r²SCAN on r²SCAN+rVV10 geometries gives a polar o-phase (Pca21) ZrO2 (011) film with 8 layers of metal ions and vacuum on both sides (polar direction [001], 1×2 periodicity, adsorbed F⁻ (positive face) and F substituting for lattice O (negative face), each at 1 per 76 Å² cell) (remark: not checked against measurements; includes the effect of the field from its faces' net charge; the bare film is only metastable; it may have no barrier to the lower form; only metastable) an energy change ΔE on adding charges to the faces of the bare film by uptake of HF and loss of H2O (per pair, negative when favoured) of -4.579 eV. r²SCAN+rVV10 gives a polar o-phase (Pca21) HfO2 (101) film with 8 layers of metal ions and vacuum on both sides (c-axis polarization, 3 HCl added to each side of the slab, in-plane cell area 36 Å²) (remark: not checked against measurements; includes the effect of the field from its faces' net charge; the bare film is only metastable; it may have no barrier to the lower form; only metastable) an E_ads per HCl on the clean slab (negative if exothermic) of -1.647 eV.